Simulation summary

With r2SCAN+rVV10 with PBEsol's Born charges and ε∞, we obtain for a periodic (001) heterostructure of rutile-structured TiO2 and HfO2 (1 and 3 cation planes in turn, stress-free, space group Cmmm, the ideal rutile cell's axes a ≤ b, single domain at 0 K and fixed strain) (remark: this method missed its lab check; undoped rutile TiO2 comes out much too soft) a permittivity between fields of ±1 MV/cm (normal to the layers) of 53.0, a polarization induced by 1 MV/cm (normal to the layers) of 4.60 μC/cm² and an energy density stored at 1 MV/cm (normal to the layers) of 2.29 J/cm³.